At the r²SCAN level, the tetragonal MgZrNi<sub>2</sub>Bi<sub>2</sub> (101) surface (I-42d, No. 122) (terminated by half a layer of Ni over MgBi, from the bulk band edges) shows an electron affinity of 3.67 eV.
At the r2SCAN with HSE06 band edges level, Sm on Nd's site in Ba2NdSbO6 (R-3) (in the growth that favours it most) (remark: further charges may be stable) shows a formation energy with Fermi level at valence band top (charge 0) of 0.07 eV.
At the r2SCAN with HSE06 band edges level, a substitutional C dopant in hexagonal diamond silicon (P6<sub>3</sub>/mmc, No. 194) (optimal growth conditions for forming the defect) shows a formation energy with Fermi level in mid gap of 2.14 eV.
At the r2SCAN with HSE06 band edges level, an O-on-Te substitution in arsenopyrite-type RuSbTe (P2<sub>1</sub>/c, No. 14) (remark: further charges may be stable) shows an emission width at 300 K (electron capture at charge +1) of 0.26 eV.
At the r²SCAN level, the (111) surface of Rh2MnGa (Fm-3m) (ending in half a plane of Rh over Mn) shows a work function of 4.24 eV.
At the r²SCAN level, β-Fe<sub>2</sub>O(PO<sub>4</sub>) (I4<sub>1</sub>/amd, No. 141) shows a nearest neighbours (P–O) of 1.53 Å and a nearest neighbours (Fe–O) of 2.06 Å.
According to r2SCAN with HSE06 band edges, a Cl-on-S substitution in orthorhombic AgCu<sub>2</sub>PS<sub>4</sub> (Pmn2<sub>1</sub>, No. 31) (4b site (0.22, 0.66, 0.63)) has a transition level above valence band (+1/0) of 0.96 eV, a transition level below conduction band (+1/0) of 1.46 eV, a transition level above valence band (0/-1) of 1.11 eV and a transition level below conduction band (0/-1) of 1.32 eV.
According to HSE, Ni on Zn's site in ZnAl10O16 (R3m) (remark: further charges may be stable) has a transition level above valence band (+1/0) of 1.30 eV, a transition level below conduction band (+1/0) of 5.11 eV, a transition level above valence band (0/-1) of 5.19 eV and a transition level below conduction band (0/-1) of 1.22 eV.
At the HSE level, a Cu-on-Si substitution in orthorhombic disilicon dinitride oxide (Si<sub>2</sub>ON<sub>2</sub>) (Cmc2<sub>1</sub>, No. 36) shows a zero phonon line (electron capture at charge -1) of 3.97 eV, a relaxation energy (electron capture at charge -1) of 0.70 eV, a mean phonon energy (electron capture at charge -1) of 109 meV, a lower bound on the Huang Rhys factor (electron capture at charge -1) of 6.4, a classical barrier to nonradiative capture (electron capture at charge -1) of 3.81 eV and an emission peak if radiative (electron capture at charge -1) of 3.27 eV.
At the r2SCAN with HSE06 band edges level, a Li-on-Ca substitution in monoclinic NaCa<sub>2</sub>IO<sub>6</sub> (P2<sub>1</sub>/c, No. 14) (remark: further charges may be stable) shows a transition level above valence band (0/-1) of 1.60 eV and a transition level below conduction band (0/-1) of 3.28 eV.
According to DD-RSH-CAM, an interstitial Ru atom in alpha-alumina (R-3c, No. 167) (remark: further charges may be stable) has an emission width at 300 K (hole capture at charge +1) of 0.95 eV.
According to CCSD(T) embedded in RPA+, the N–vacancy pair moving on the O sublattice in magnesium oxide (MgO) (singly negative) (remark: The region's orbitals weren't clearly set apart from the rest in both structures, so the two regions may not be alike; The program warned of embedding_orbital_count_uncertain; this method missed its lab check) has a migration barrier (in all three dimensions) of 5.36 eV.
According to HSE, the monoclinic C<sub>2</sub>H<sub>3</sub>CuN<sub>4</sub>S (101) surface (P2<sub>1</sub>/c, No. 14) (terminated by H (out of NH) over H (out of NH), C (out of CHS), HS (out of CHS), N (out of NH), CuCN, N, N (out of NH) and NH, from the bulk band edges) has an electron affinity of 1.64 eV.
At the r2SCAN with HSE06 band edges level, a Bi-on-Pb substitution in aragonite-type lead carbonate (remark: further charges may be stable) shows a transition level above valence band (+1/0) of 3.43 eV and a transition level below conduction band (+1/0) of 1.20 eV.
At the r2SCAN with HSE06 band edges level, the Al self-interstitial in andalusite (Al<sub>2</sub>SiO<sub>5</sub>) (remark: further charges may be stable) shows an emission width at 300 K (hole capture at charge +1) of 0.79 eV.
According to r²SCAN, the tetragonal ordered Hf<sub>0.5</sub>Zr<sub>0.5</sub>Au<sub>2</sub> (110) surface (P4/mmm, No. 123) (terminated by HfZrAu<sub>4</sub> over HfZrAu<sub>4</sub>) has a work function of 4.44 eV.